Mn<sub>2</sub>O<sub>7</sub>PV (Cm, No. 8) | PBE+U | magnetic moment: 0.91 μB/atom